First-principles data

## the gas-phase ligand exchange RhCl(PF3)2 + SiH2Cl2 → RhH(PF3)2 + SiHCl3
ωB97X-D3(BJ) results
Rh-Cl distance (reacting bond in the first reactant): 2.26 Å
Rh-Cl Mayer bond order (reacting bond in the first reactant): 0.86
Hirshfeld charge on the Rh in the first reactant: 0.13 e
Si-H distance (reacting bond in the second reactant): 1.47 Å
Si-H Mayer bond order (reacting bond in the second reactant): 0.94
Hirshfeld charge on the Si in the second reactant: 0.35 e

## protolytic elimination of HCl from RhCl(PF3)2 + HI to form RhI(PF3)2 in the gas phase
ωB97X-D3(BJ) results
Rh-Cl distance (reacting bond in the first reactant): 2.26 Å
Rh-Cl Mayer bond order (reacting bond in the first reactant): 0.86
Hirshfeld charge on the Rh in the first reactant: 0.13 e
H-I distance (reacting bond in the second reactant): 1.61 Å
H-I Mayer bond order (reacting bond in the second reactant): 0.99